Computed values

## Sb₃O₄Cl (P2/c, #13)
DFT (r2SCAN) results
mean Bader basin volume V_Bader of Sb: 20.0 Å3
mean Bader basin volume V_Bader of O: 14.6 Å3
mean Bader basin volume V_Bader of Cl: 28.5 Å3

## C₁₈H₁₅Cl₆NO₅ (P1, #1)
r2SCAN+rVV10 results
mean Bader basin volume V_Bader of C: 8.7 Å3
mean Bader basin volume V_Bader of H: 5.4 Å3
mean Bader basin volume V_Bader of O: 15.9 Å3
mean Bader basin volume V_Bader of N: 12.8 Å3
mean Bader basin volume V_Bader of Cl: 29.1 Å3

## Ba2PdIr3O12 (R-3m)
DFT (r2SCAN) results
mean Bader basin volume V_Bader of Ba: 26.6 Å3
mean Bader basin volume V_Bader of Pd: 11.5 Å3
mean Bader basin volume V_Bader of Ir: 11.0 Å3
mean Bader basin volume V_Bader of O: 12.3 Å3

## AgPd5Se8 (F-43m)
DFT (r2SCAN) results
mean Bader basin volume V_Bader of Ag: 22.8 Å3
mean Bader basin volume V_Bader of Pd: 17.4 Å3
mean Bader basin volume V_Bader of Se: 24.0 Å3

## KBi(CO₃)₂ (C2/c, #15)
DFT (r2SCAN) results
mean Bader basin volume V_Bader of K: 19.5 Å3
mean Bader basin volume V_Bader of Bi: 17.5 Å3
mean Bader basin volume V_Bader of C: 3.2 Å3
mean Bader basin volume V_Bader of O: 15.9 Å3

## ZrCo₃Ge₂ (C2/m, #12)
DFT (r2SCAN) results
mean Bader basin volume V_Bader of Zr: 14.1 Å3
mean Bader basin volume V_Bader of Co: 12.6 Å3
mean Bader basin volume V_Bader of Ge: 15.6 Å3

## AgCo5Se8 (Cm)
DFT (r2SCAN) results
mean Bader basin volume V_Bader of Ag: 24.7 Å3
mean Bader basin volume V_Bader of Co: 10.4 Å3
mean Bader basin volume V_Bader of Se: 22.3 Å3

## NaTl₂MoF₆ (Fm3̄m, #225)
r2SCAN+U results
mean Bader basin volume V_Bader of Na: 7.5 Å3
mean Bader basin volume V_Bader of Tl: 27.2 Å3
mean Bader basin volume V_Bader of Mo: 12.1 Å3
mean Bader basin volume V_Bader of F: 14.3 Å3

## Sn₃(P₂O₇)₂ (P2₁/c, #14)
DFT (r2SCAN) results
mean Bader basin volume V_Bader of Sn: 19.4 Å3
mean Bader basin volume V_Bader of P: 2.8 Å3
mean Bader basin volume V_Bader of O: 16.3 Å3

## Y₅GaSe₅ (C2/m, #12)
r2SCAN+rVV10 results
mean Bader basin volume V_Bader of Y: 15.8 Å3
mean Bader basin volume V_Bader of Ga: 34.2 Å3
mean Bader basin volume V_Bader of Se: 35.0 Å3

## Ti₃Au₄Sn₄ (I4̄2m, #121)
DFT (r2SCAN) results
mean Bader basin volume V_Bader of Ti: 11.7 Å3
mean Bader basin volume V_Bader of Au: 28.5 Å3
mean Bader basin volume V_Bader of Sn: 24.7 Å3

## Ag₃Zn₄Al₂ (C2/m, #12)
DFT (r2SCAN) results
mean Bader basin volume V_Bader of Ag: 19.5 Å3
mean Bader basin volume V_Bader of Zn: 14.4 Å3
mean Bader basin volume V_Bader of Al: 11.9 Å3

## CsAuThSe₃ (Cmcm, #63)
r2SCAN+rVV10 results
mean Bader basin volume V_Bader of Cs: 36.7 Å3
mean Bader basin volume V_Bader of Au: 24.5 Å3
mean Bader basin volume V_Bader of Th: 21.4 Å3
mean Bader basin volume V_Bader of Se: 33.8 Å3

## SrPd₃As₂ (C2/m, #12)
DFT (r2SCAN) results
mean Bader basin volume V_Bader of Sr: 17.7 Å3
mean Bader basin volume V_Bader of Pd: 18.7 Å3
mean Bader basin volume V_Bader of As: 19.7 Å3

## dolomite-type BaTi(BO3)2 (R-3)
DFT (r2SCAN) results
mean Bader basin volume V_Bader of Ba: 23.7 Å3
mean Bader basin volume V_Bader of Ti: 6.7 Å3
mean Bader basin volume V_Bader of B: 1.6 Å3
mean Bader basin volume V_Bader of O: 14.5 Å3

## Cs2KPtO2 (Pnnm)
r2SCAN+rVV10 results
mean Bader basin volume V_Bader of Cs: 33.4 Å3
mean Bader basin volume V_Bader of K: 20.3 Å3
mean Bader basin volume V_Bader of Pt: 32.2 Å3
mean Bader basin volume V_Bader of O: 15.7 Å3

## Ti₂Fe₂IrPtGa₂ (P4̄m2, #115)
DFT (r2SCAN) results
mean Bader basin volume V_Bader of Ti: 9.1 Å3
mean Bader basin volume V_Bader of Fe: 12.8 Å3
mean Bader basin volume V_Bader of Ir: 20.9 Å3
mean Bader basin volume V_Bader of Pt: 20.9 Å3
mean Bader basin volume V_Bader of Ga: 12.1 Å3

## FeRh₅ (C2/m, #12)
DFT (r2SCAN) results
mean Bader basin volume V_Bader of Fe: 10.1 Å3
mean Bader basin volume V_Bader of Rh: 14.2 Å3

## La2FeZnN (P4/mmm)
DFT (r2SCAN) results
mean Bader basin volume V_Bader of La: 23.3 Å3
mean Bader basin volume V_Bader of Fe: 17.8 Å3
mean Bader basin volume V_Bader of Zn: 26.9 Å3
mean Bader basin volume V_Bader of N: 12.9 Å3

## SrCu₂F₁₁ (I4/mcm, #140)
DFT (r2SCAN) results
mean Bader basin volume V_Bader of Sr: 16.3 Å3
mean Bader basin volume V_Bader of Cu: 7.2 Å3
mean Bader basin volume V_Bader of F: 14.5 Å3

## La₄Pt₃Ga₁₆ (P4/mmm, #123)
DFT (r2SCAN) results
mean Bader basin volume V_Bader of La: 21.2 Å3
mean Bader basin volume V_Bader of Pt: 24.0 Å3
mean Bader basin volume V_Bader of Ga: 18.5 Å3

## PbGe₄Se₅ (C2/m, #12)
DFT (r2SCAN) results
mean Bader basin volume V_Bader of Pb: 24.6 Å3
mean Bader basin volume V_Bader of Ge: 18.6 Å3
mean Bader basin volume V_Bader of Se: 27.7 Å3

## PbLaBr5 (P21/m)
r2SCAN+rVV10 results
mean Bader basin volume V_Bader of Pb: 25.1 Å3
mean Bader basin volume V_Bader of La: 21.4 Å3
mean Bader basin volume V_Bader of Br: 36.8 Å3

## InMoO₄ (P3̄m1, #164)
r2SCAN+U results
mean Bader basin volume V_Bader of In: 19.1 Å3
mean Bader basin volume V_Bader of Mo: 11.3 Å3
mean Bader basin volume V_Bader of O: 18.3 Å3

## TaOs₃Be₈ (P3m1, #156)
DFT (r2SCAN) results
mean Bader basin volume V_Bader of Ta: 13.1 Å3
mean Bader basin volume V_Bader of Os: 26.2 Å3
mean Bader basin volume V_Bader of Be: 2.5 Å3

## Sr₂Zn₃ (Cmce, #64)
DFT (r2SCAN) results
mean Bader basin volume V_Bader of Sr: 22.3 Å3
mean Bader basin volume V_Bader of Zn: 28.3 Å3

## CaSc₄Cu₅ (P4/mmm, #123)
DFT (r2SCAN) results
mean Bader basin volume V_Bader of Ca: 14.6 Å3
mean Bader basin volume V_Bader of Sc: 11.7 Å3
mean Bader basin volume V_Bader of Cu: 23.4 Å3

## La₈SbP₃Te₄ (R3̄m, #166)
r2SCAN+rVV10 results
mean Bader basin volume V_Bader of La: 23.8 Å3
mean Bader basin volume V_Bader of Sb: 41.3 Å3
mean Bader basin volume V_Bader of P: 33.9 Å3
mean Bader basin volume V_Bader of Te: 42.6 Å3

## Ca4PdO6 (R-3c)
DFT (r2SCAN) results
mean Bader basin volume V_Bader of Ca: 11.6 Å3
mean Bader basin volume V_Bader of Pd: 10.4 Å3
mean Bader basin volume V_Bader of O: 13.7 Å3

## RbCeMnS₃ (Cmcm, #63)
r2SCAN+rVV10 results
mean Bader basin volume V_Bader of Rb: 28.5 Å3
mean Bader basin volume V_Bader of Ce: 20.2 Å3
mean Bader basin volume V_Bader of Mn: 13.5 Å3
mean Bader basin volume V_Bader of S: 34.4 Å3

## Y₄Ir₁₃Si₉ (Pmmn, #59)
DFT (r2SCAN) results
mean Bader basin volume V_Bader of Y: 14.0 Å3
mean Bader basin volume V_Bader of Ir: 20.4 Å3
mean Bader basin volume V_Bader of Si: 9.6 Å3

## BaGdCo₂O₅ (P4/mmm, #123)
r2SCAN+U results
mean Bader basin volume V_Bader of Ba: 21.6 Å3
mean Bader basin volume V_Bader of Gd: 13.7 Å3
mean Bader basin volume V_Bader of Co: 9.3 Å3
mean Bader basin volume V_Bader of O: 12.2 Å3